## NaMnSe2 (space group R-3m)
G0W0@PBEsol results
inelastic mean free path of electrons at 5 eV by G0W0 from PBEsol: 1.2 nm
lifetime of holes at 2 eV by G0W0 from PBEsol: 2.8 fs
inelastic mean free path of holes at 2 eV by G0W0 from PBEsol: 0.8 nm